DFT results

compound & symmetry & system & method & remark & result \\
\hline
NH$_{2}$/NH-terminated β-Si$_{3}$N$_{4}$(0001) (6.0 NH$_{2}$ nm⁻², 6.0 NH nm⁻²) & - & band of the N-H stretch of weakly hydrogen-bonded NH bonded to two Si (one mode per cell) at the reacting site after the step N-H* + SiH3(NiPr2) → N-SiH3* + HNiPr2, 1.5 nm² cell & GGA-PBEsol & not checked against measurements; the product may have lower forms; rough, from few k-points & I$_{IR}$ per cell (in-plane, x + y) 180 km/mol \\
conversion of adsorbed Al(CH$_{3}$)$_{2}$ and adsorbed NiCl$_{2}$ into adsorbed Al(CH$_{3}$)$_{2}$Cl and adsorbed NiCl on Al/Ni-terminated NiAl(110) & - & - & rev-vdW-DF2 & the saddle is only one stage's, and another may be higher; DFT didn't follow the whole path & Ni-Cl bond length in the transition state (breaking bond) 2.14 angstrom; TS Al···Cl distance (bond formation) 3.84 angstrom; abs(ν$_{imag}$) at the TS, rigid slab 19 cm^-1; q$_{ads}$(TS), net Bader charge -0.69 e; E$_{ZPE}$(TS) − E$_{ZPE}$(IS) 0.01 eV \\
SiBr$_{4}$ on unpassivated, bare Co(0001) & - & coverage 1.19 per nm², intact & vdW-DF2 & the same calculation in r2SCAN+rVV10 missed its lab check; at best metastable, as a reacted form is lower in r2SCAN+rVV10 & adsorption energy (negative if bound) -0.49 eV \\
orthorhombic titanium disilicide & Fddd & 0.2 at.% excess Ti, with a the shortest axis and c the longest & RPBE + dilute-defect thermodynamics & the same calculation in r2SCAN missed its lab check on diffusion in compounds; a lower path may exist & effective activation energy for divacancy-mediated diffusion along the b axis at 300 °C (formation + migration) 6.38 eV \\
Al at the (11$\bar{2}$4)[1$\bar{1}$00] symmetric tilt grain boundary in hcp Ru & - & substituting for Ru, 3.1 solute atoms per nm² & PBEsol + Landauer transport & the same calculation in r2SCAN missed its lab check on pure metals' clean boundaries; may not be converged & additional specific resistance due to the solute 0.192 fΩ m²; ASR (area-specific resistance) 0.934 fΩ m²; average electron reflection coefficient 62.1 %; areal Landauer conductance 0.6647 ×10¹⁵ S/m² \\
Ca-substituted Ruddlesden-Popper Sr$_{2}$TiO$_{4}$ (4 Ca on Sr sites per 4 f.u.) & - & lowest arrangement found, stress-free, space group P-421m, the ideal Ruddlesden-Popper cell's axes a ≤ b & PBEsol on r2SCAN+rVV10 geometries & this method missed its lab check & ε$_{∞}$,aa 5.14; optical dielectric constant along the b axis 5.14; optical permittivity ε$_{∞}$ along c 4.84 \\
Si0.5Ge0.5(100)-(2×1), with one Cl on each dimer atom & - & reaction Cl* + Si2H6 → H* + SiH2(SiH3)Cl, 1.22 nm² cell, gas at 10 Pa & transition-state theory on HSE06-D3(BJ)//r2SCAN+rVV10 & r2SCAN+rVV10 missed its lab check on sticking probabilities; a lower path may exist; a lower, reacted state exists; one random arrangement of the alloy & Arrhenius activation energy of the reaction from the adsorbed state at 250 °C 1.36 eV; log10 of the forward rate constant from the adsorbed state (s⁻¹) at 250 °C -2.0; log10 of the reverse rate constant in s⁻¹ at 250 °C -0.3; log10 of the reactive uptake coefficient at 250 °C -14.8 \\
monoclinic ordered Hf$_{0.5}$Zr$_{0.5}$O$_{2}$ & Pc & diffusion of interstitial H, an ordered alloy, path: the lowest for long-range travel within one plane, charge +1 & HSE & a rival form or path lies close; not checked against measurements & lowest eigenvalue of the saddle-point elastic dipole tensor relative to the orientation-averaged ground state (positive for lattice expansion) -4.7 eV; intermediate principal value of the saddle-point elastic dipole tensor relative to the orientation-averaged ground state (positive = expansive) -0.5 eV; largest principal value of the saddle-point elastic dipole tensor relative to the orientationally averaged ground-state dipole tensor (positive for lattice expansion) 8.0 eV \\